We ran DFT-LDA on trigonal PTaC2 [P3m1] and found that its theoretical energy gap is 0.00 eV.

We ran GGA-PBEsol on a neutral Se vacancy in Cd3SSeTe [P3m1] (24-atom cell) and found that its average outward displacement of the defect's nearest neighbors is -0.315 angstrom and its largest displacement of a host atom is 1.078 angstrom.

We ran PBE0@PBE on monoclinic Sn2PtS2Se4 [Cm] and found that its theoretical energy gap is 1.28 eV.

We ran PBE+D3(BJ) on a sheet of Janus PtSSe (3-layer slab) (remark: doubtful) and found that its average DOS within approximately ±0.2 eV of the Fermi level is 0.149 states/eV per atom.

When a P dopant on a Si site (site 5 of 7) in trigonal Sn2Ge3Si7 [P3m1] (substitution level 1/21) is calculated with GGA-PBEsol, the average DOS within approximately ±0.4 eV of the Fermi level is 0.171 states/eV per atom.

We ran r2SCAN+rVV10 on a sheet of monoclinic TiSnS3Se [Pm] (2-layer slab) and found that its theoretical energy gap is 0.00 eV.

When BaSrTi2O6 [R3m] is calculated with r²SCAN (remark: doubtful: the cell and its end members may not have kept one structure), the alloy formation enthalpy from the R3m parent compounds BaTiO3 and SrTiO3 is 9.343 meV/atom.

We ran LAK on a neutral Bi-on-Sb antisite in a sheet of SnBiSbS4 (28-atom cell, from the pure elements) (remark: doubtful: it includes the strain energy of another functional's geometry) and found that its formation energy E_f is -0.70 eV.

When the (110) surface of monoclinic CoGe [C2/m] (7.1 Å film) is calculated with GGA-PBE, the average DOS within approximately ±0.2 eV of the Fermi level is 0.767 states/eV per atom.

When the (110) surface of GaAlP2 [Pmc21] (10.0 Å film) is calculated with r²SCAN, the ionization potential is 5.69 eV.

We ran GGA-PBE on the (010) face of monoclinic Ge3Si6C [Cm] (thickness t = 5.6 Å) and found that its vacuum work function is 4.75 eV.

We ran HSE06@PBE on α-CsReO4 [I41/amd] and found that its theoretical lowest direct bandgap is 5.944 eV.

We ran r2SCAN+rVV10 on orthorhombic HfTiSi2 [Pmc21] and found that its average DOS within approximately ±0.4 eV of the Fermi level is 0.327 states/eV per atom.

When monoclinic BaPbSO5 [Cm] is calculated with PW91 (remark: doubtful), the harmonic mean of the directional hole effective masses is 2.198 m_e.

When chalcopyrite BeSiAs2 [I-42d] is calculated with GGA-PBE, the volume is 19.4 Å³/atom.

When the (001) face of B1 CaS (thickness t = 14.1 Å) is calculated with GGA-PBEsol, the surface energy γ is 0.49 J/m².

We ran MACE-MPA-0 (machine-learned potential) on W4Co4B2AsP [Pm] and found that its G_Hill is 123.5 GPa, its Young's modulus E in the Hill approximation is 328.0 GPa, its highest Gamma-point phonon wavenumber of the calculated cell is 521.7 cm^-1, its alloy formation enthalpy from the Pmn21 parent compounds W2Co2BP and W2Co2BAs is 0.174 meV/atom, its νH is 0.328 and its vL (polycrystal) is 6.007 km s⁻¹.

When I substituting for Te in trigonal Te [P3221] (under +1% of biaxial strain in the (0001) plane, 11.1% I) is calculated with PBE+D3(BJ), the c-axis lattice parameter is 5.875 angstrom, the ⟨d⟩ from the doped site to its 2 NNs is 3.300 angstrom and the change in cell volume per atom is -0.434 %.

We ran GGA-PBEsol on a neutral Cu monovacancy (site 3 of 3) in rhombohedral AgCu7O4 [R-3m] (relative to the pure elements, supercell of 24 atoms) and found that its formation energy E_f is 0.54 eV.

When a sheet of rhombohedral SnSb2S2Te2 [R3m] (layer number N = 1) is calculated with optB88-vdW, the heat of formation is -0.24 eV/atom.

We ran GGA-PBEsol on the (010) surface of Ga3AlN2P2 [Cm] (8.8 Å film) and found that its surface energy γ is 0.88 J/m².

We ran GGA-PBE on Ni2Cu2Al3 [C2/m] and found that its volume is 12.6 Å³/atom.

When cubic Rb2MnHgF6 [Fm-3m] is calculated with PET-OMat-S (machine-learned potential), the vL (polycrystal) is 3.894 km s⁻¹, the transverse elastic wave velocity in the polycrystal is 1.913 km s⁻¹ and the θD from elastic constants is 245.1 K.

When a neutral O vacancy (next to 1 Re and 1 W) in WReO6 [P4/mmm] (32-atom cell, from the pure elements) is calculated with GGA-PBE, the formation energy E_f is 3.24 eV.

We ran r2SCAN+D3(BJ) on the (010) face of sinoite (Si2N2O) (thickness t = 11.0 Å) and found that its conduction band minimum below the vacuum level is 3.10 eV.

When a neutral Sc monovacancy (site 3 of 3) in monoclinic YSc3InN5 [Cm] (relative to the pure elements, supercell of 30 atoms) is calculated with DFT-LDA, the formation energy E_f is 9.58 eV.

When CoNiGeSi [Pmm2] is calculated with PET-OMat-S (machine-learned potential) (remark: doubtful: it relaxed to a cell whose proportions differ from the given one's by over 8%), the bulk modulus K is 164 GPa.

When Ge2Si3C3Sn2 [R3m] is calculated with GGA-PBEsol, the average DOS within approximately ±0.4 eV of the Fermi level is 0.096 states/eV per atom.

When a Sb dopant on a Nb site (site 3 of 3) in orthorhombic Nb3MoN4 [Pmm2] (8.33% Sb doping) is calculated with GGA-PBEsol, the average DOS within approximately ±0.4 eV of the Fermi level is 0.283 states/eV per atom.

When hexagonal AgBiBa6N2 [P-6m2] is calculated with GGA-PBEsol, the density is 5.997 g/cm^3, the mean nearest-neighbour (NN) spacing is 2.867 angstrom, the a is 7.543 angstrom, the average bond length from Bi to its 12 closest atoms is 3.885 angstrom and the average bond length from Ag to its 12 closest atoms is 3.887 angstrom.

When a neutral In vacancy in In2GaAl3As6 [C2/m] (36-atom cell, from the pure elements) is calculated with DFT-LDA, the formation energy E_f is 1.11 eV.

We ran r2SCAN+rVV10 on the (11-20) face of rhombohedral KInS2 [R-3m] (thickness t = 7.9 Å) and found that its conduction band minimum below the vacuum level is 2.55 eV.